Computed values

Compound, Space group, Case, Functional, ΔE_sub [eV]
Y5Ge3, "Fmmm, #69", "arsenic substituting for germanium (9-fold site), 1 out of 12", r2SCAN+rVV10, -0.93